ScMnAsO (P4/nmm), neutral Mn vacancy (V_Mn), 32-atom cell
functional: r2SCAN meta-GGA
mean outward displacement of first-shell atoms from the defect site: -0.108 angstrom
maximum change in position of a host atom: 0.295 angstrom

In5As3S3 (Pm), neutral S vacancy (V_S) (2-fold site), 33-atom cell, from the pure elements
functional: DFT-LDA
remark: doubtful: it includes the strain energy of another functional's geometry
defect formation energy: 1.34 eV

NiPS (Pca2_1)
functional: rSCAN
DOS near EF (about ±0.4 eV): 0.565 states/eV per atom

PbSe2 (I4/mcm), Mn dopant on a Pb site (Mn_Pb), 1 in 8
functional: rMS-RPBEl
net spin magnetisation per cell: 5 μB
largest on-site spin moment: 4.461 μB

Au3Ag12Cu (P4/mmm), Ni substituting for Au (site 1 of 2), 1 in 6
functional: HSEsol
DOS near EF (about ±0.4 eV): 0.263 states/eV per atom

Cd2HgSeTe2 (Cm), (010) slab, 6.8 Å film
functional: DFT-LDA
calculated min. direct gap: 1.208 eV

Lu2Au2Sn (P4_2/mnm), (100) slab, 11.6 Å film
functional: HISS
remark: doubtful: it includes the strain energy of another functional's geometry
E_surf: 1.37 J m⁻²

La6In2Al (P31m), neutral In vacancy (V_In), 27-atom cell, from the pure elements
functional: PET-OMAD-S (machine-learned potential)
remark: doubtful: it relaxed to a cell whose proportions differ from the given one's by over 8%
defect formation energy: 0.93 eV